Formula & Space group & Case & Functional & Remark & Result \\
\hline
gaseous NbF5(PH3) & - & name: pentafluoro(phosphine)niobium & B2GP-PLYP-D3(BJ)//ωB97X-D3(BJ) & not checked against measurements; DFT may falsely share the charge between the ion's pieces & adiabatic ionization potential (cation consists of loosely bound fragments) 9.72 eV \\
α-quartz SiO2 & - & P(Si), charge 0, spin 1/2, about C2 symmetry, nucleus: Si with 4 O at 1.61 Å, 4.63 Å from the atom with the most spin & DD-PBE0 on HSE06 geometries & this charge is never the stable one; the isotropic part lacks core polarization & Si-29 contact hyperfine constant -0.03 MHz; anisotropic ²⁹Si hyperfine constant b (A∥ = a + 2b) -0.22 MHz \\
α-Ga2O3 & R-3c & Mo on Ga's site, charge +3, no free-carrier scattering, 1e20 defects/cm³ & HSE06 (partly with r²SCAN force constants) + T-matrix and Boltzmann transport & the same calculation in r2SCAN missed its lab check on dopants that give free carriers; the defect's scattering is probably a little low; the change in the bonds probably reaches beyond the atoms calculated & mean defect-induced phonon scattering rate at 1.5 THz 4.7 ns⁻¹; mean defect-induced phonon scattering rate at 2 THz 21 ns⁻¹; mean defect-induced phonon scattering rate at 3 THz 150 ns⁻¹; mean defect-induced phonon scattering rate at 4 THz 120 ns⁻¹; mean defect-induced phonon scattering rate at 6 THz 130 ns⁻¹; mean defect-induced phonon scattering rate at 8 THz 150 ns⁻¹ \\
gas-phase dissociative ionization e⁻ + TaCl5(NHMe2) → TaCl5⁺ + HNMe2 + 2 e⁻ & - & - & ωB97M-V//ωB97X-D3(BJ) & not checked against measurements & thermodynamic threshold energy at 0 K 11.66 eV \\
Si-O bond-breaking step in wet etching of Sn silicate by aqueous HF2⁻ (cluster model Si(OH)3-OSn(OH)3) & - & 3 further explicit waters, etchant at 1 mol/L, associative path & PBE0-D3(BJ)/SMD//B3LYP-D4 & this method missed its lab check; includes the metal's uptake of water; the metal may hold too few waters; forms with a further bridge, which can be much lower, were left out & G_TS4 − ΣG(isolated reactants) at 25 °C (cleavage of the Si–O bond and transfer of H) -8.1 kJ/mol; product-complex free energy at 25 °C, referenced to the free reactants -46.2 kJ/mol \\
gaseous Ru(CO)2(CNMe)⁻ & - & doublet, anion of: dicarbonyl(methyl isocyanide)ruthenium & ωB97X-D3(BJ) & - & ZPE correction 1.698 eV \\
SiMe2Cl2 adsorbed on bare Si(100), with buckled dimers (p(2×2)) & - & coverage 0.85 per nm², intact & r²SCAN+rVV10 & at best metastable, as a reacted form is lower in r2SCAN+rVV10 & deformation energy of the surface 0.09 eV; E_def(adsorbate) 0.08 eV; interaction energy between the distorted adsorbate and distorted surface -0.77 eV; nonlocal correlation contribution to the adsorption energy (dispersion) -0.28 eV \\
hydroxylated monoclinic ZrO2(-111), with 4.5 bridging OH per nm² & - & surface Zr atom (bonded to 7 O, and to O of the adsorbate; 1.5 Å below the adsorbate-free surface's top heavy atom) beside reacted tBuCOOH (split into C5H9O2 (on Zr) and H (on O)), coverage 0.75 per nm² & r²SCAN on r²SCAN+rVV10 geometries & other products may be lower & Bader charge on Zr in the ground state 2.69 e; Q_Bader of Zr (final state, incl. core-hole charge) 2.72 e \\